Calculated properties

Task: estimate the r²SCAN result for wurtzite-derived Mg2SbN3 (-1.6% [001] uniaxial strain).
Answer: longest N bond length in the first coordination shell 2.159 Å and mean transverse normal strain 0.436 %

Task: estimate the r²SCAN result for Al3Ga2N5 in Imm2 (at a pressure of 20 GPa).
Answer: longest N bond length in the first coordination shell 1.909 Å and (V − V0)/V0 -7.894 %

Task: estimate the r²SCAN result for Li5NBr2 in Immm (at 8 GPa).
Answer: longest N bond length in the first coordination shell 1.872 Å and (V − V0)/V0 -17.78 %

Task: estimate the r²SCAN result for Al2NP in Pmn21.
Answer: longest N bond length in the first coordination shell 2.021 Å